ordered W0.5Mo0.5S2, free-standing 2D crystal, +2% uniaxial strain in its plane, at right angles to a shortest lattice vector, other dimensions held
functional: DFT-PBE
ionization potential (IP): 5.71 eV

ordered ZnSe0.5Te0.5 (P3m1, No. 156)
functional: MACE-MPA-0 (machine-learned potential)
remark: without LO-TO splitting
maximum zone-center phonon frequency (no LO-TO splitting): 190 cm^-1

ordered Mg0.4Cd0.4Hg0.2S (R3m, No. 160)
functional: DFT-PBEsol
volume: 24.0 A^3/atom

Ga2Se2Te (R3m, No. 160)
functional: optB88-vdW
DOS within ~0.2 eV of E_F: 0.322 states/eV per atom

In2Ga2PSbAs2 (C2)
functional: DFT-PBE
minimum first-shell distance around P: 2.408 Å
maximum first-shell bond length around phosphorus: 2.590 Å

NiAg2Cu4 intermetallic (I4mm, No. 107), at 16 GPa
functional: DFT-PBE
DOS within ~0.2 eV of E_F: 0.325 states/eV per atom

ordered Sc0.6Ga0.2Al0.2N (I4mm, No. 107)
functional: DFT (r2SCAN)
unit cell dimension a: 3.111 Å
c: 21.84 Å
crystal density: 4.740 g/cm^3
mean nearest-neighbor separation: 2.127 Å
minimum first-shell distance around Al: 2.078 Å
maximum first-shell bond length around aluminum: 2.200 Å

ordered ScRuGe0.5Si0.5 (Pmn21, No. 31)
functional: DFT-PBE
volume: 16.6 A^3/atom